Computed values

## Co2PAs (space group Pmn21), (010) surface, 15.6 Å film
GGA-PBE results
vacuum work function: 4.57 eV

## layered hexagonal AlN(10-10) (space group No. 194), thickness t = 5.7 Å
MACE-MPA-0 (machine-learned potential) results
E_surf: 1.69 J/m2

## TaNb3 (space group No. 225)
GGA-PBE results
near-Fermi-level density of states (DOS, window half-width ≈ 0.4 eV): 1.334 states/eV per atom

## ferroelectric LiNbO3 (space group R3c), (11-20) surface, 7.8 Å film
GGA-PBE results
VBM depth below vacuum: 7.19 eV